First-principles data

compound  system  method  remark  result
Mn segregated at the Σ9 (221)[1-10] symmetric tilt grain boundary in fcc Ir  one solute atom per 0.89 nm²  DFT-PBEsol  only its sign in r2SCAN was checked against measurements  Rice-Wang change in the work of separation per solute atom (negative if embrittling) (solute at its most stable site on either fracture surface) -0.11 eV
H at the coincidence boundary between Ir (111) and TiN (001)  one solute atom per 1.02 nm², matched at 16:11 surface cells, rotated by 4.3°, TiN strained by 3.6% and 0.3%  RPBE  the same calculation in r2SCAN missed its lab check; an idealized interface, with no sites tried inside the TiN  Rice-Wang change in the work of separation per solute atom (negative if embrittling) (solute on the Ir fracture surface) -0.67 eV
S at the Cu(111)/TaN(0001) coincidence interface with N-terminated WC-type TaN  one solute atom per 0.66 nm², matched at 4:3 surface cells, rotated by 30°, TaN strained by -0.6% and -0.6%  DFT-r2SCAN  this method missed its lab check; an idealized interface, with no sites tried inside the TaN; the fracture surfaces are metastable; the host has moments that may be an artifact  Rice-Wang change in the work of separation per solute atom (negative if embrittling) (solute on the Cu fracture surface) -2.16 eV; change in the work of separation per area (solute on the Cu fracture surface) -0.52 J/m²
sulfur substituted for silicon at the (103)[010] symmetrical tilt grain boundary in C11b-structured MoSi2  one solute atom per 0.99 nm²  RPBE  not checked against measurements  Rice-Wang change in the work of separation per solute atom (negative if embrittling) (solute at its most stable site on either fracture surface) -2.43 eV
S substituting for Ni at the metastable form of the coincidence interface of NiAl(110) with N-terminated wurtzite AlN(000-1)  one solute atom per 0.93 nm², matched at 8:11 surface cells, rotated by 12.4°, AlN strained by 3.7% and -2.7%  DFT-PBEsol  the same calculation in r2SCAN missed its lab check; an idealized interface, with no sites tried inside the AlN; the clean interface may be only metastable; a lower, rearranged form isn't counted; the conductor would break within itself first; the fracture surfaces are metastable  Rice-Wang change in the work of separation per solute atom (negative if embrittling) (solute on the NiAl fracture surface) -1.88 eV
In at the Σ17(410)[001] STGB in fcc Cu  one solute atom per 0.79 nm²  RPBE  only its sign in r2SCAN was checked against measurements  Rice-Wang change in the work of separation per solute atom (negative if embrittling) (solute at its most stable site on either fracture surface) -0.15 eV
As substituting for Si at the coincidence interface of B20 CoSi(001) with O-terminated α-quartz SiO2(0001)  one solute atom per 1.54 nm², matched at 8:7 surface cells, rotated by 0°, SiO2 strained by 2.9% and 1.8%  DFT-r2SCAN  this method missed its lab check; an idealized interface, with no sites tried inside the SiO2; the partner has distorted; the host has moments that may be an artifact; the interface was relaxed in a higher electronic state; the conductor would break within itself first; the fracture surfaces are metastable; the bare oxygen-rich face may have a lower form  Rice-Wang change in the work of separation per solute atom (negative if embrittling) (solute on the CoSi fracture surface) -1.13 eV; change in the work of separation per area (solute on the CoSi fracture surface) -0.12 J/m²
interstitial O at the coincidence interface of Al3Sc(111) with N-terminated WC-type TaN(0001)  one solute atom per 0.87 nm², matched at 1:4 surface cells, rotated by 0°, TaN strained by -1.6% and -1.6%  DFT-PBEsol  the same calculation in r2SCAN missed its lab check; an idealized interface, with no sites tried inside the TaN; the fracture surfaces are metastable; the conductor would break within itself first  Rice-Wang change in the work of separation per solute atom (negative if embrittling) (solute on the TaN fracture surface) 0.89 eV
arsenic substituted for silicon at the (112)[1-10] symmetrical tilt grain boundary in C11b-structured WSi2  one solute atom per 0.82 nm²  DFT-PBEsol  not checked against measurements  Rice-Wang change in the work of separation per solute atom (negative if embrittling) (solute at its most stable site on either fracture surface) -1.09 eV
theta-phase CuAl2, (112)[1-10] symmetric tilt GB, Cl on Al site  one solute atom per 0.83 nm²  RPBE  not checked against measurements; the fracture surfaces are metastable  Rice-Wang change in the work of separation per solute atom (negative if embrittling) (solute left where the cleavage finds it) -2.16 eV
interstitial H at the coincidence interface of Si-terminated CoSi2(111) with β-Si3N4(0001)  one solute atom per 0.49 nm², matched at 4:1 surface cells, rotated by 0°, Si3N4 strained by -1.2% and -1.2%  DFT-r2SCAN  this method missed its lab check; an idealized interface, with no sites tried inside the Si3N4; may not be fully relaxed; the fracture surfaces are metastable; includes a transfer of charge that parted faces wouldn't have  Rice-Wang change in the work of separation per solute atom (negative if embrittling) (solute on the Si3N4 fracture surface) -0.40 eV; change in the work of separation per area (solute on the Si3N4 fracture surface) -0.13 J/m²
Σ5 (210)[001] symmetric tilt coincidence-site-lattice boundary in CsCl-type NiAl with Si occupying the Al site  one solute atom per 0.73 nm²  RPBE  not checked against measurements  Rice-Wang change in the work of separation per solute atom (negative if embrittling) (solute at its most stable site on either fracture surface) -0.12 eV